tetragonal Au₃PbPd₄ in I4/mmm by r2SCAN meta-GGA => absorptive part ε2 of the interband dielectric function averaged from 800 to 2500 nm 36
hexagonal NiSc₆Sn₂ in P6̄2m by r2SCAN meta-GGA => absorptive part ε2 of the interband dielectric function averaged from 800 to 2500 nm 23
hexagonal NdTlZn in P6₃/mmc by r2SCAN meta-GGA => absorptive part ε2 of the interband dielectric function averaged from 800 to 2500 nm 35
CaCu6Au6 in Immm by r2SCAN meta-GGA => absorptive part ε2 of the interband dielectric function averaged from 800 to 2500 nm 45
tetragonal LaMgNY₂ in P4/mmm by r2SCAN meta-GGA => absorptive part ε2 of the interband dielectric function averaged from 800 to 2500 nm 20
La2Cu2GeSi in P-6m2 by r2SCAN meta-GGA => absorptive part ε2 of the interband dielectric function averaged from 800 to 2500 nm 24
tetragonal CoSi₃Y in I4mm by r2SCAN meta-GGA => absorptive part ε2 of the interband dielectric function averaged from 800 to 2500 nm 31
Sr2CuGa3Al4 in P-4m2 by r2SCAN meta-GGA => absorptive part ε2 of the interband dielectric function averaged from 800 to 2500 nm 27
Zr2ZnAs in Amm2 by r2SCAN meta-GGA => absorptive part ε2 of the interband dielectric function averaged from 800 to 2500 nm 22
tetragonal Hf₂Sb in I4/mmm by r2SCAN meta-GGA => absorptive part ε2 of the interband dielectric function averaged from 800 to 2500 nm 22
tetragonal BaNRh in P4₂/mmc by r2SCAN meta-GGA => absorptive part ε2 of the interband dielectric function averaged from 800 to 2500 nm 7.9
tetragonal yttrium platinum borocarbide in I4/mmm by r2SCAN meta-GGA => absorptive part ε2 of the interband dielectric function averaged from 800 to 2500 nm 10
orthorhombic Ag₂SSbSe₂ in Cmc2₁ by r2SCAN+rVV10 => absorptive part ε2 of the interband dielectric function averaged from 800 to 2500 nm 8.9
orthorhombic AuGa₂Sc in Cmcm by r2SCAN meta-GGA => absorptive part ε2 of the interband dielectric function averaged from 800 to 2500 nm 27
tetragonal AlNi₉Ta₂ in P4/mmm by r2SCAN meta-GGA => absorptive part ε2 of the interband dielectric function averaged from 800 to 2500 nm 35
Nb4Mo11B20 in Immm by r2SCAN meta-GGA => absorptive part ε2 of the interband dielectric function averaged from 800 to 2500 nm 59